formula & system & method & remark & log10 of the surface reaction rate constant relative to the adsorbed state, k in s⁻¹, T = 250 °C \\
\hline
methyl-functionalized amorphous SiO2 (model of SiOCH) with 2.8 Si-CH3/nm² and 1.4 OH/nm² & reaction nPrCOOH → C4H7O2* + H* (by O-H scission, opening one of the surface's Si-O bonds; nPrCOOH = butanoic acid), 1.45 nm² surface unit cell, gas-phase pressure of 10 Pa & transition-state theory on rev-vdW-DF2//r2SCAN+rVV10 & this method missed its lab check on sticking probabilities; one patch of a glass that a learned potential made; the slab may have a lower form; with estimated vibrations & -3.7 \\
a-Si3N4 surface bearing 4.3 NH2 groups and 4.3 NH groups per nm² & reaction [C2H3O2]* + Ru(EtCp)2 → EtCp* + [C2H3O2]Ru(EtCp) (Ru(EtCp)2 = bis(ethylcyclopentadienyl)ruthenium) at a full inhibitor layer of acetic acid (bound by AcOH + NH2* → C2H3O2* + NH3; 4.3 per nm²), 1.16 nm² surface unit cell, gas-phase pressure of 10 Pa & transition-state theory on ωB97M-V//r2SCAN+rVV10 & not checked against measurements; from a constrained structure, not a true saddle; its edge-sharing tetrahedra may be unusually reactive; one patch of a glass that a learned potential made; the slab has a lower form; with estimated vibrations & -44.3 \\